Calculated properties

Compound & Space group & System & Method & Remark & Result \\
\hline
cubic LiRhAl$_{2}$ & #225 & r2SCAN structure & r²SCAN & - & ballistic conductance per area (across the (001) plane) 0.899 ×10¹⁵ S/m²; ballistic conductance per area (across the (110) plane) 0.886 ×10¹⁵ S/m²; ballistic conductance per area (across the (111) plane) 0.899 ×10¹⁵ S/m² \\
cubic zirconium monophosphide & - & - & PBEsol & not checked against measurements & ballistic conductance per area (across the (001) plane) 0.696 ×10¹⁵ S/m²; ballistic conductance per area (across the (110) plane) 0.799 ×10¹⁵ S/m²; ballistic conductance per area (across the (111) plane) 0.847 ×10¹⁵ S/m²; ballistic conductance per area (mean over all planes) 0.795 ×10¹⁵ S/m² \\
Os2Al3 & I4/mmm & r2SCAN structure & PBEsol & - & ballistic conductance per area (across the (001) plane) 0.235 ×10¹⁵ S/m²; ballistic conductance per area (across the (100) plane) 0.559 ×10¹⁵ S/m²; ballistic conductance per area (across the (110) plane) 0.588 ×10¹⁵ S/m²; ballistic conductance per area (across the (101) plane) 0.549 ×10¹⁵ S/m²; ballistic conductance per area (across the (111) plane) 0.584 ×10¹⁵ S/m² \\
hexagonal Zr$_{5}$Sn$_{3}$Se & #193 & r2SCAN structure & LAK & - & ballistic conductance per area (across the (0001) plane) 0.280 ×10¹⁵ S/m²; ballistic conductance per area (across the (10-10) plane) 0.170 ×10¹⁵ S/m²; ballistic conductance per area (across the (11-20) plane) 0.174 ×10¹⁵ S/m²; ballistic conductance per area (across the (10-11) plane) 0.246 ×10¹⁵ S/m² \\
tetragonal ZrGeSb & #129 & r2SCAN structure & r²SCAN + spin-orbit coupling & - & ballistic conductance per area (across the (001) plane) 0.210 ×10¹⁵ S/m²; ballistic conductance per area (across the (100) plane) 0.504 ×10¹⁵ S/m²; ballistic conductance per area (across the (110) plane) 0.431 ×10¹⁵ S/m²; ballistic conductance per area (across the (101) plane) 0.466 ×10¹⁵ S/m²; ballistic conductance per area (across the (111) plane) 0.422 ×10¹⁵ S/m² \\
hexagonal Zr$_{5}$SiSb$_{3}$ & #193 & r2SCAN structure & r²SCAN & - & ballistic conductance per area (across the (0001) plane) 0.327 ×10¹⁵ S/m²; ballistic conductance per area (across the (10-10) plane) 0.231 ×10¹⁵ S/m²; ballistic conductance per area (across the (11-20) plane) 0.230 ×10¹⁵ S/m²; ballistic conductance per area (across the (10-11) plane) 0.290 ×10¹⁵ S/m² \\
B2 ruthenium monosilicide & - & - & LAK & not checked against measurements & ballistic conductance per area (across the (001) plane) 0.433 ×10¹⁵ S/m²; ballistic conductance per area (across the (110) plane) 0.431 ×10¹⁵ S/m²; ballistic conductance per area (across the (111) plane) 0.436 ×10¹⁵ S/m²; ballistic conductance per area (mean over all planes) 0.433 ×10¹⁵ S/m² \\
trigonal LaAlSi$_{2}$ & #164 & r2SCAN structure & r²SCAN + spin-orbit coupling & - & ballistic conductance per area (across the (0001) plane) 0.124 ×10¹⁵ S/m²; ballistic conductance per area (across the (10-10) plane) 0.383 ×10¹⁵ S/m²; ballistic conductance per area (across the (11-20) plane) 0.392 ×10¹⁵ S/m²; ballistic conductance per area (across the (10-11) plane) 0.362 ×10¹⁵ S/m² \\
NbCoSi & Pnma & r2SCAN structure, axes b < a < c & LAK & - & ballistic conductance per area (across the (001) plane) 0.166 ×10¹⁵ S/m²; ballistic conductance per area (across the (100) plane) 0.137 ×10¹⁵ S/m²; ballistic conductance per area (across the (010) plane) 0.202 ×10¹⁵ S/m²; ballistic conductance per area (across the (110) plane) 0.182 ×10¹⁵ S/m²; ballistic conductance per area (across the (101) plane) 0.155 ×10¹⁵ S/m²; ballistic conductance per area (across the (011) plane) 0.198 ×10¹⁵ S/m² \\
L10 PdZn & - & r2SCAN structure & LAK & - & ballistic conductance per area (across the (001) plane) 0.916 ×10¹⁵ S/m²; ballistic conductance per area (across the (100) plane) 0.631 ×10¹⁵ S/m²; ballistic conductance per area (across the (110) plane) 0.539 ×10¹⁵ S/m²; ballistic conductance per area (across the (101) plane) 0.701 ×10¹⁵ S/m²; ballistic conductance per area (across the (111) plane) 0.666 ×10¹⁵ S/m² \\
cubic LiRuGa$_{2}$ & #225 & r2SCAN structure & HSE06 & - & ballistic conductance per area (across the (001) plane) 0.865 ×10¹⁵ S/m²; ballistic conductance per area (across the (110) plane) 0.859 ×10¹⁵ S/m²; ballistic conductance per area (across the (111) plane) 0.851 ×10¹⁵ S/m² \\
hexagonal LuCuSi & #194 & r2SCAN structure & HSE06 & - & ballistic conductance per area (across the (0001) plane) 0.144 ×10¹⁵ S/m²; ballistic conductance per area (across the (10-10) plane) 0.284 ×10¹⁵ S/m²; ballistic conductance per area (across the (11-20) plane) 0.290 ×10¹⁵ S/m²; ballistic conductance per area (across the (10-11) plane) 0.269 ×10¹⁵ S/m² \\
AuTe2I & Pmma, no. 51 & relaxed using the r2SCAN functional, b the shortest axis and a the longest & r²SCAN + spin-orbit coupling & without dispersion, so weakly bound layers or chains may lie too far apart; its Fermi surface is small, so slight doping could change this greatly & ballistic conductance per area (across the (001) plane) 0.0388 ×10¹⁵ S/m²; ballistic conductance per area (across the (100) plane) 0.0192 ×10¹⁵ S/m²; ballistic conductance per area (across the (010) plane) 0.0574 ×10¹⁵ S/m²; ballistic conductance per area (across the (110) plane) 0.0557 ×10¹⁵ S/m²; ballistic conductance per area (across the (101) plane) 0.0374 ×10¹⁵ S/m²; ballistic conductance per area (across the (011) plane) 0.0539 ×10¹⁵ S/m² \\
orthorhombic Mg$_{2}$Pb (dimagnesium plumbide) & #62 & r2SCAN structure, axes b < a < c & r²SCAN & - & ballistic conductance per area (across the (111) plane) 0.273 ×10¹⁵ S/m² \\
rhombohedral Na$_{5}$Sn$_{2}$ & #166 & r2SCAN structure & LAK & - & ballistic conductance per area (across the (0001) plane) 0.169 ×10¹⁵ S/m²; ballistic conductance per area (across the (10-10) plane) 0.232 ×10¹⁵ S/m²; ballistic conductance per area (across the (11-20) plane) 0.229 ×10¹⁵ S/m²; ballistic conductance per area (across the (10-11) plane) 0.232 ×10¹⁵ S/m² \\
orthorhombic CaAuCd & #62 & r2SCAN structure, axes b < a < c & PBEsol & - & ballistic conductance per area (across the (001) plane) 0.425 ×10¹⁵ S/m²; ballistic conductance per area (across the (100) plane) 0.401 ×10¹⁵ S/m²; ballistic conductance per area (across the (010) plane) 0.462 ×10¹⁵ S/m²; ballistic conductance per area (across the (110) plane) 0.485 ×10¹⁵ S/m²; ballistic conductance per area (across the (101) plane) 0.416 ×10¹⁵ S/m²; ballistic conductance per area (across the (011) plane) 0.479 ×10¹⁵ S/m² \\